When BaPt$_6$B$_4$ (space group P$\bar{3}$m1) is calculated with r²SCAN, the principal EFG component V$_{zz}$ at the Pt site is 27.3 ×10²¹ V/m² and the asymmetry parameter of the electric field gradient at Pt is 0.28.

We ran r²SCAN on Sc$_4$CN (space group C2/m) and found that its PDOS(E$_F$) of scandium 3d orbitals per eV per atom of Sc is 0.65, its PDOS(E$_F$) of carbon 2p orbitals per eV per atom of C is 0.036 and its PDOS(E$_F$) of nitrogen 2p orbitals per eV per atom of N is 0.018.

We ran r²SCAN on MoCo2Ir (space group Cmcm) and found that its principal EFG component V$_{zz}$ at the Ir site is -3.73 ×10²¹ V/m², its asymmetry parameter of the electric field gradient at Ir is 0.02, its size of the Ir NMR quadrupolar coupling C$_Q$ is 73.5 MHz and its position of the highest-frequency peak in the iridium NQR spectrum is 36.8 MHz.

We ran r²SCAN shifted to the HSE06 gap on CsMnTiS3 (space group P-1) and found that its direct absorption edge (α = 10 μm⁻¹) is 2.24 eV.

We ran r²SCAN with spin–orbit coupling on K2CuVS4 (space group Fddd) (remark: The undoped crystal's own electrons and holes change the coefficient by 10 μV/K or more up to 10¹⁸ per cm³ at 900 K, and the second set's often at heavier doping and lower temperature too. Those values hang on the gap, and on giving electrons and holes the same relaxation time. r2SCAN usually makes a gap too narrow. HSE06 gives these bands a gap of 2.29 eV) and found that its undoped Seebeck coefficient at 600 K in the density-of-states scattering model is 328 μV/K.

We ran r²SCAN+rVV10 with HSE06 band edges on the NbAs(001) (I4$_1$md)/RuGe(100) (P2$_1$3) contact (remark: this method failed a lab check: a barrier's change between two metals on one substrate) and found that its p-type barrier height is 0.19 eV.

When p-type carriers in LaCuO$_2$ (space group P6$_3$/mmc) is calculated with HSE06 with spin–orbit coupling, the Seebeck coefficient S at T = 900 K and doping concentration 1e+18 cm⁻³ is 863 μV/K, the Seebeck coefficient S at T = 900 K and doping concentration 1e+19 cm⁻³ is 664 μV/K, the Seebeck coefficient S at T = 900 K and doping concentration 1e+20 cm⁻³ is 466 μV/K and the Seebeck coefficient S at T = 900 K and doping concentration 1e+21 cm⁻³ is 268 μV/K.

When H$_{i}$ in sulvanite Cu$_3$VS$_4$ is calculated with DD-RSH-CAM, the donor level (+/0) above E$_v$ is 0.27 eV.